Compound; Space group; System; Method; Remark; Result
gas-phase reaction Si(OCH3)3(CH2CH2CH3) + Si(OH)(OSiH3)3 → Si(OH)(OCH3)2(CH2CH2CH3) + Si(OCH3)(OSiH3)3; -; "second reactant: a molecular model of a lone silanol; surface modeled: silica"; r2SCAN-D4//ωB97X-D3(BJ); not checked against measurements; ΔH_rxn at 298 K -5.6 kJ mol⁻¹
reaction RhCp(CO)2* + O* → Rh(cyclo[CCHCHCHCH])(CO)2* + OH* on Rh(100); -; -; harmonic transition-state theory on optB88-vdW//rev-vdW-DF2; "the same calculation in rev-vdW-DF2 missed its lab check on barriers; an adsorbate's ring lies on the surface, and has nearly left its metal"; "log10 of the forward rate constant in site⁻¹ s⁻¹ at 200 °C and unit coverages 0.5; log10 of the forward rate constant in site⁻¹ s⁻¹ at 300 °C and unit coverages 2.6; log10 of the forward rate constant in site⁻¹ s⁻¹ at 400 °C and unit coverages 4.1; log10 of the reverse rate coefficient in s⁻¹ per surface site at 300 °C, for unit coverages of the reacting species -3.0"
transition state in the aqueous cleavage of the Ge-Ge bond of GeH2(GeH3)-GeH3 (a cluster model of germanium) by HF; -; "6 further explicit waters, etchant at 1 mol/L, direct path with no adduct; at this point: Ge-F forms, Ge-Ge breaks and H transfer"; ωB97M-V/SMD//B3LYP-D4; -; "Ge-Ge Wiberg bond order (bond to the leaving group) 0.07; IAO charge on the central Ge atom 0.69 e; IAO charge on the leaving Ge -0.18 e; Ge-F Wiberg bond order (forming bond) 0.54"
one Zr atom on free-standing monolayer InSe with one Se vacancy in the upper face; -; -; HSE06+rVV10 on r2SCAN+rVV10 geometries; "not checked against measurements; leaving the opening costs more"; through-plane migration barrier across the sheet from the deepest site 1.78 eV
Co; Fm-3m; adsorbed atomic N on the (111) surface, bulk-terminated stepped (332) surface, B-type close-packed step with a triangular microfacet, 11.3 Å terraces, N at the step, one per 7.3 Å of step length, coordinated to 1 Co on the terrace, 1 at the step edge and 2 at the step foot; DFT (PBEsol); -; "height relative to the unrelaxed step edge -0.87 Å; lateral distance from the unrelaxed step edge (positive towards the lower terrace) 1.49 Å; nearest N–Co separation 1.78 Å"
an O vacancy with added S near the interface of orthorhombic Hf0.5Zr0.5O2(100) on amorphous SiO2; -; 0.3 Å into the orthorhombic Hf0.5Zr0.5O2 from interface 1; HSE06 hybrid DFT; "one site in one model; not checked against measurements"; "energy gain on capture of a free S atom (positive if bound) without change of the charge state +2 1.16 eV; energy gain on capture of a free S atom (positive if bound) without change of the charge state +1 2.83 eV; energy gain on capture of a free S atom (positive if bound) without change of the charge state 0 3.73 eV; energy gain on capture of a free S atom (positive if bound) without change of the charge state -1 3.39 eV; binding energy (positive if bound) relative to a free S atom (Fermi level at mid-gap of orthorhombic Hf0.5Zr0.5O2) 1.58 eV; binding energy (positive if bound) relative to a free S atom (Fermi level at the CBM of orthorhombic Hf0.5Zr0.5O2) 2.88 eV"
clean (110) surface of InAs; -; reaction P (adatom) + As (top layer) → P (top layer) + As (adatom) (incorporation of an adatom), 1.57 nm² slab cell; r2SCAN+rVV10; not checked against measurements; incorporation energy (negative if favorable) -0.03 eV
amorphous Si₂N₂O surface with NH₂, OH and NH densities of 1.7, 3.4 and 3.4 nm⁻², respectively; -; "O atom (bonded to C, and to Si of the surface; accepting an H bond from O) of intact adsorbed acetone, adsorbed at a surface density of 0.85 × 10¹⁴ per cm²"; r2SCAN ΔSCF on r2SCAN+rVV10 geometries; "its lab check passed, but had no case like this; one small patch, and a learned potential made the glass; the surface is metastable, as it has a lower form"; "O 1s binding energy (referenced to the vacuum level of the adsorbate-free surface, calibrated to one measured line) 536.87 eV; ΔEB(O 1s) relative to the substrate line 0.52 eV; initial-state part of BE(O 1s) − BE(substrate O 1s) 0.33 eV; final-state contribution to the O 1s core-level shift relative to the substrate peak 0.19 eV"
Si; -; (Se_Si + Al_Si) complex, charge 0, spin 1/2, about C3v symmetry, nucleus: Si with 4 Si at 2.36 Å, 4.5 Å from the atom with the most spin, mean of 3 alike; HSE06 hybrid DFT; "probably depends on the cell's size; the isotropic part lacks core polarization"; "²⁹Si isotropic hyperfine coupling constant -8.70 MHz; ²⁹Si anisotropic HFCC A_aniso (A∥ = A_iso + 2A_aniso) 0.06 MHz"
amorphous phase of In-Ga-Zn-O with 3:2:1 cation stoichiometry; -; "O atom (bonded to 2 In and 1 Ga; 3.28 Å from the defect) at interstitial H (charge -1; as a hydroxyl; nearest metals Ga at 2.5 Å, In at 2.7 Å, In at 2.9 Å, In at 2.9 Å and In at 3.0 Å)"; r2SCAN meta-GGA; "such values missed their lab check; a learned potential made the glass; it may ionize in a larger cell; metals trap two of the electrons, and in HSE06 such forms are almost never as stable as charge +1; includes a lasting rearrangement of the glass"; "¹⁷O quadrupolar coupling constant C_Q 4.38 MHz; quadrupolar asymmetry 0.53"
ZrAl; Cmcm; O at a vacancy of Al near Al on Zr's site; RPBE + defect scattering theory; "not checked against measurements; may depend on the cell's size"; average residual resistivity per at.% over crystal directions, dilute limit 80.9 μΩ cm per at.%
atomic N adsorbed on AlN(10-10), with one NH2 on each top Al and one H on each top N; -; adsorbate surface density 1.08 × 10¹⁸ m⁻²; RPBE-D3//r2SCAN+rVV10; "not checked against measurements; at best metastable, as a reacted form is lower in r2SCAN+rVV10"; "adsorption energy, negative when adsorption is favourable -0.21 eV; adsorption energy with respect to 1/2 N₂(g) 4.85 eV"
monoclinic HfO₂; -; point defect Pb_Hf, spin-1/2 center with charge +1 and roughly C1 symmetry; r2SCAN on HSE06 geometries; -; "net spin magnetization summed over all Hf sites -0.05 electrons; net spin magnetization summed over all O sites 1.05 electrons; net spin magnetization summed over all Pb sites 0.00 electrons"
reaction Ru(Me-amd)2(CO)2(g) + 17/3 O3(g) → Ru(s) + 6 CO2(g) + 4 HCN(g) + 7 H2O(g); -; Me-amd: N,N'-dimethylacetamidinate; ωB97M(2) with measured sublimation enthalpies; the same calculation in ωB97M-V missed its lab check; reaction enthalpy at 298 K -43.12 eV
4H-SiC; -; (O_C + C_Si) complex, 4H polytype, charge +1, spin 1/2, on the hexagonal site of C and the quasi-cubic site of Si, about Cs symmetry, nucleus: Si with 4 C at 1.87 to 1.91 Å, 2.67 Å from the atom with the most spin, mean of 2 alike; HSE06 hybrid DFT; the isotropic part lacks core polarization; "eigenvalue of A(²⁹Si) closest to zero -66.3 MHz; ²⁹Si hyperfine parameter A2 (principal values ordered by magnitude) -67.7 MHz; ²⁹Si principal hyperfine coupling constant of largest magnitude -80.4 MHz"
w-ZnS:Mg with Mg at 33.3% of cation sites; -; zero external stress, single Zn₃₂Mg₁₆S₄₈ SQS cell, concerted ferroelectric switching via layered hexagonal geometry; HSE06 on r2SCAN+rVV10 geometries; not checked against measurements; polarization switching barrier 251.0 meV per formula unit
OH-terminated α-cristobalite SiO₂(101) with 4.9 single Si-OH groups per nm²; -; "band of the bend of OH bonded to Si (mixed with the Si-O stretch of OH bonded to Si; one mode per cell) at the reacting site after the step O-MoCl3(OH)* + H2O → O-MoCl2(OH)2* + HCl (earlier: MoCl5 binds at O-H and loses Cl as HCl, then H2O replaces the grafted group's Cl with OH, releasing HCl), lateral cell size 1.6 nm²"; r2SCAN+rVV10; the product may have lower forms; band composition (share of the assigned motion) 62 %
bixbyite In₂O₃; -; (V_In + Mg_In) complex, 6-fold O-coordinated In site (mean distance 2.18 Å) and 6-fold O-coordinated In site (mean distance 2.19 Å), total magnetic moment 4 μB for q = +2 and 3 μB for q = +1; DD-r2SCAN + one-dimensional multiphonon theory with HSE06 coupling; "the same atoms are lower as another defect; from an extrapolated curve; other routes probably dominate; such values missed their lab check badly, and real capture can be far faster"; direct MPE electron capture cross section at 300 K (initial charge +2) 6.1e-19 cm²
C-type Y₂O₃; -; point defect Si_Y, at the Y site with 6 O neighbors (average distance 2.28 Å), spin moment 0 μB in the -1 charge state and 1 μB in the -2 charge state, with the -2 charge state in a metastable structure; DD-r2SCAN; "it has rearranged away from the named sites; such barriers missed their lab check, and real ones can be far lower"; classical barrier to electron trapping by the defect in charge state -1, from configuration-coordinate curves 0.12 eV
amorphous GaZnO_x (Ga/Zn = 1/2); -; "O atom (bonded to 4 Zn; 3.00 Å from the defect) at interstitial H (charge -1; as a hydroxyl; nearest metals Zn at 2.2 Å, Zn at 2.4 Å, Zn at 2.4 Å, Zn at 2.5 Å and Zn at 2.6 Å)"; HSE06 on r2SCAN geometries; "such values missed their lab check; a learned potential made the glass; metals trap two of the electrons, and in HSE06 such forms are almost never as stable as charge +1; includes a lasting rearrangement of the glass"; ¹⁷O quadrupolar coupling constant C_Q -1.73 MHz
amorphous In-Zn oxide (In:Zn = 5:1); -; "In atom (bonded to 6 O; 3.83 Å from the defect) (the lower in coupling of 2 such) at an O vacancy holding one H (charge +1; as H on metal; the missing O was bonded to 2 In and 1 Zn; nearest metals Zn at 1.9 Å, In at 2.2 Å, In at 2.6 Å, Zn at 2.7 Å and In at 3.3 Å)"; r2SCAN meta-GGA; "such values missed their lab check, which had only other elements; a learned potential made the glass; includes a lasting rearrangement of the glass; the sign means little, as η is near 1"; "¹¹⁵In NMR quadrupolar coupling parameter C_Q 119 MHz; quadrupolar asymmetry 0.94"
gaseous SnClI; -; name: chloroiodotin; binary-encounter-Bethe (BEB) theory on G0W0 levels//ωB97X-D3(BJ); not checked against measurements; electron energy at the ionization cross section maximum 54 eV
Hf; P63/mmc; Zr migration by the vacancy mechanism, on Hf's site, paired with a vacancy of Hf; PBEsol on r2SCAN geometries; the same calculation in r2SCAN missed its lab check on differences between solutes; "activation energy of diffusion with equilibrium vacancies 3.24 eV; activation energy of diffusion at a fixed vacancy concentration 0.89 eV"
monoclinic ZrO₂; -; (Nb_Zr + La_Zr) complex, charge +1, spin 1/2, about C1 symmetry, nucleus: Zr with 7 O at 2.03 to 2.32 Å, 2.23 Å from the atom with the most spin; PBEsol on HSE06 geometries; a lower, rearranged state exists; "quadrupolar coupling constant of ⁹¹Zr 25.1 MHz; net unpaired spin inside the atomic Voronoi polyhedron 0.005 electrons"